Simulation summary

RPBE + transition-state theory with r2SCAN vibrations run on Pt2Si (diplatinum silicide) [#139], 0.2 atomic percent excess silicon (remark: the same calculation in r2SCAN missed its lab check on diffusion in compounds; a lower path may exist) finished: Arrhenius activation energy at 300 °C of the net-transport (not tracer) diffusivity of Pt (along c) = 0.95 eV, log10 of the net-transport (not tracer) diffusivity of Pt in cm²/s at 100 °C (along c) = -17.9, log10 of the net-transport (not tracer) diffusivity of Pt in cm²/s at 300 °C (along c) = -13.3, log10 of the net-transport (not tracer) diffusivity of Pt in cm²/s at 400 °C (along c) = -12.1
r2SCAN + transition-state theory with r2SCAN vibrations run on Pt-Al compound Pt2Al3 [#164], 0.2 atomic percent excess platinum (remark: this method missed its lab check on diffusion in compounds; a lower path may exist) finished: Arrhenius activation energy at 300 °C of the net-transport (not tracer) diffusivity of Pt (in the basal plane) = 2.22 eV, log10 of the net-transport (not tracer) diffusivity of Pt in cm²/s at 100 °C (in the basal plane) = -33.4, log10 of the net-transport (not tracer) diffusivity of Pt in cm²/s at 300 °C (in the basal plane) = -23.6, log10 of the net-transport (not tracer) diffusivity of Pt in cm²/s at 400 °C (in the basal plane) = -20.6, prefactor of the net-transport (not tracer) diffusivity of Pt (in the basal plane) = 9e-05 cm²/s, activation volume of the net-transport (not tracer) diffusivity of Pt (in the basal plane) = 0.89 atomic volumes
PBEsol + transition-state theory with r2SCAN vibrations run on PtAl2 (platinum dialuminide) [#225], 0.2 atomic percent excess platinum (remark: the same calculation in r2SCAN missed its lab check on diffusion in compounds; a lower path may exist) finished: Arrhenius activation energy at 300 °C of the net-transport (not tracer) diffusivity of Pt = 2.52 eV, log10 of the net-transport (not tracer) diffusivity of Pt in cm²/s at 100 °C = -37.2, log10 of the net-transport (not tracer) diffusivity of Pt in cm²/s at 300 °C = -25.3, log10 of the net-transport (not tracer) diffusivity of Pt in cm²/s at 400 °C = -22.0